In7GaAs8 [F-43m], (110) surface by r2SCAN+rVV10 -> semilocal electron affinity 4.81 eV, semilocal ionisation energy 5.07 eV
omega-zirconium(10-10) by r²SCAN -> surface energy 2.0 J/m²; vs observed: Zr (α (hcp), P63/mmc): mean surface energy = 1.9 J/m²